Computed values

DFT (r2SCAN) run on AgCdVSO3 in P1, No. 1 finished: Debye characteristic temperature from elastic data = 181.5 K
DFT (r2SCAN) run on Mg2AlGeP in P21/m finished: near-Fermi-level density of states (DOS, window half-width ≈ 0.2 eV) = 0.097 states/eV per atom
LAK run on Zn2SiGeSb4 in I-4, No. 82 (remark: doubtful: it includes the strain energy of another functional's geometry) finished: mixing energy relative to ZnGeSb2 and ZnSiSb2 in the I-42d structure = 0.214 meV atom⁻¹
DD-RSH-CAM run on Al2GeSe in I-42d, No. 122, +2% biaxial strain in the (001) plane finished: calculated E_g = 1.90 eV
PET-OMat-S (machine-learned potential) run on ordered Si0.5Sn0.5 in R-3m, No. 166 finished: average volume per atom = 27.6 Å³/atom
DFT-PBEsol run on MgHg2Zn3Te6 in P3m1, No. 156, -2.4% uniaxial strain along [0001] finished: strain energy = 3.824 meV atom⁻¹, stress along the uniaxial loading direction (positive for tension) = -1.631 GPa
SevenNet-l3i5 (machine-learned potential) run on Ti2Se in P63/mmc, No. 194, -2.4% biaxial strain in the (0001) plane finished: lowest zone-center optical phonon frequency (negative if imaginary) = 83.50 cm-1
hybrid DFT (HSE06) run on YScAl4 in F-43m (remark: without LO-TO splitting) finished: highest optical phonon frequency at Γ = 425 cm-1
PET-OMat-S (machine-learned potential) run on LaGeN2F in Cmcm, No. 63, -2.4% uniaxial strain along [100] (remark: without LO-TO splitting) finished: highest optical phonon frequency at Γ = 927 cm-1
hybrid DFT (HSE06) run on LaCuGe2 in R-3m, No. 166 finished: calculated E_g = 0.00 eV
PET-OMat-S (machine-learned potential) run on Ga2AlPAs2 in I-4m2, No. 119, at 0.5 GPa finished: average volume per atom = 22.5 Å³/atom
HSEsol run on AgSn2 in Fm-3m, -1.6% biaxial strain in the (111) plane finished: average volume per atom = 25.1 Å³/atom